## CaW3O9 [P2_1/m]
r2SCAN results
magnetization M: 0.00 μB/atom

## LiCaMgSiN3 [C2/m]
r2SCAN results
magnetization M: 0.00 μB/atom

## Bi2FeGaO6 [Pc]
r2SCAN+U results
magnetization M: 0.00 μB/atom

## MgBe2Te3 [Cc]
r2SCAN results
magnetization M: 0.00 μB/atom

## BiMn2O2(PO4) [Pnma]
r2SCAN+U results
magnetization M: 0.00 μB/atom

## Ca2ZnGa3 [Cm]
r2SCAN results
magnetization M: 0.00 μB/atom

## K2ZnSiTe4 [C2/c]
r2SCAN results
magnetization M: 0.00 μB/atom

## MnFe2Co3 [P4/mmm]
revTPSS results
magnetization M: 2.29 μB/atom

## ZrSnSb [P4/nmm]
r2SCAN results
magnetization M: 0.00 μB/atom

## K4Mg3H10 [I4/mmm]
r2SCAN results
magnetization M: 0.00 μB/atom

## CaAuP [P63/mmc]
r2SCAN results
magnetization M: 0.00 μB/atom

## AsTe5 [P-3m1]
r2SCAN+rVV10 results
magnetization M: 0.00 μB/atom